Computed values

1. K2NiF4-type dicalcium silicate, [001]–[100] shear strain: +1.5%: GGA-PBEsol energy difference ΔE with respect to the unstrained lattice 0.781 meV/atom, shearing stress (τ) 1.587 GPa